Computed values

Q: What does mBEEF give for a (1 1 1) slab of L12 NbRh3 (thickness t = 8.9 Å)?
A: The work function is 4.95 eV.

Q: What does hybrid DFT (HSE06) give for monoclinic FeCoNi2B2 (space group Cm)?
A: The D(E) averaged from about 0.4 eV below to about 0.4 eV above E_F is 0.232 states/eV per atom, the near-E_F spin polarization is 0.26 % and the largest single-site spin moment (m_max) is 2.968 μB.

Q: What does DFT (r2SCAN) give for a neutral Hf-on-Pt antisite (site 1 of 5) in ScHf3Pt12 (space group P4/mmm) (32-atom cell)?
A: The average outward displacement of the defect's nearest neighbors is -0.004 Å and the largest displacement magnitude among host-lattice atoms is 0.046 Å.

Task: estimate the rVV10 result for a sheet of MgS2C2O6F6 (space group R-3) (2 layers).
Answer: cleavage energy E_cl 0.16 J/m2

Task: estimate the DFT (r2SCAN) result for a (0 0 1) slab of monoclinic CaScCuSe3 (space group P2_1/m) (thickness t = 16.9 Å).
Answer: electron affinity χ 4.36 eV

Task: estimate the DFT-PBEsol result for the (11-20) surface of NiCu5 (space group P-3m1) (3.8 Å film) (remark: doubtful).
Answer: D(E) averaged from about 0.2 eV below to about 0.2 eV above E_F 0.540 states/eV per atom

Task: estimate the DFT-PBEsol result for tetragonal KRbLi2Te2 (space group P4mm).
Answer: cell volume per atom 30.3 Å³/atom

Q: What does MACE-MPA-0 (machine-learned potential) give for an In dopant on a Sn site in chalcopyrite CdSnAs2 (1/8 substitution)?
A: The substitution energy is -0.25 eV.